## hydroxylated (101) surface of α-cristobalite SiO2, 4.9 OH nm⁻², all single silanols, reaction O-Mn(iPr-amd)* + H2S → O-Mn(SH)* + HiPr-amd (co-reactant's ligand exchange; following O-H* + Mn(iPr-amd)2 → O-Mn(iPr-amd)* + HiPr-amd; the grafted Mn is bonded to one O and one OH of the surface; iPr-amd = N,N'-diisopropylacetamidinato), lateral cell area of 1.63 nm²
transition-state theory on ωB97M-V//r2SCAN+rVV10 results
remark: r2SCAN+rVV10 missed its lab check on barriers; a barrierless path may exist; a lower path may exist; the products lie above the transition state
log10 of the gas-surface reaction rate in s⁻¹ per free site at a reactant gas pressure of 1 Torr and 100 °C: 3.5
log10 of the gas-surface reaction rate in s⁻¹ per free site at a reactant gas pressure of 1 Torr and 200 °C: 3.2
log10 of the gas-surface reaction rate in s⁻¹ per free site at a reactant gas pressure of 1 Torr and 300 °C: 3.0
log10 of the gas-surface reaction rate in s⁻¹ per free site at a reactant gas pressure of 1 Torr and 400 °C: 2.9
log10 of the surface reaction rate constant in s⁻¹, starting from the adsorbed state, at 100 °C: 9.1
log10 of the surface reaction rate constant in s⁻¹, starting from the adsorbed state, at 200 °C: 9.8